DFT results

A defect pair of a C interstitial defect and a H interstitial defect in silicon (charge 0, spin 1/2, about C1 symmetry, nucleus: Si with 4 Si at 2.36 to 2.43 Å, 5.69 Å from the atom with the most spin) was studied in r2SCAN on HSE06 geometries (remark: the isotropic part lacks core polarization), where its isotropic ²⁹Si hyperfine parameter A_iso equals -74.3 MHz and its anisotropic part b of the silicon-29 hyperfine interaction (where A∥ = a + 2b) equals -4.91 MHz. A defect pair of P at the Si position and a vacancy on the Si sublattice in 4H-silicon carbide (4H polytype, charge -1, spin 1, on the hexagonal site of Si and the quasi-cubic site of Si, about Cs symmetry, nucleus: Si with 4 C at 1.82 to 1.92 Å, 3.68 Å from the atom with the most spin) was studied in PBEsol on HSE06 geometries (remark: the isotropic part lacks core polarization), where its isotropic ²⁹Si hyperfine parameter A_iso equals 8.14 MHz and its anisotropic part b of the silicon-29 hyperfine interaction (where A∥ = a + 2b) equals 0.04 MHz.